r2SCAN+U predicts that CeMn2UO8 (I-4) has a total magnetic moment per atom of 0.67 μB/atom.
r2SCAN gives BNdPt3 (P4mm) an unscreened Drude ħω_p of 3.81 eV, a lowest bare plasma energy over all polarisations of 3.76 eV, a lowest-energy plasmon of 14.63 eV, a solar absorptance of an opaque sample of 41 %, a daylight transmission at 10 nm thickness of 16 % and a spectral width of the indefinite-permittivity range of 0.00 eV.
r2SCAN predicts that Ca3Pt2Ge4 (C2/m) has a per-atom electron population of the occupied Pt(5d) states of 9.1, a Pt 5d-band center vs. EF (occupied states) of -3.74 eV, a per-atom electron population of the occupied Ge(4s) states of 1.6, a Ge 4s-band center vs. EF (occupied states) of -8.69 eV, a per-atom electron population of the occupied Ge(4p) states of 3.2 and a Ge 4p-band center vs. EF (occupied states) of -3.03 eV.
r2SCAN gives O6SnSr2Y (P21/c) an EFG tensor eigenvalue Vzz for Sr of -4.04 ×10²¹ V/m², a ηQ(Sr) of 0.12, an unsigned quadrupole coupling constant (QCC) of Sr of 29.8 MHz, a highest ν_NQR(Sr) of 4.96 MHz, an EFG tensor eigenvalue Vzz for Y of 2.24 ×10²¹ V/m² and a ηQ(Y) of 0.83.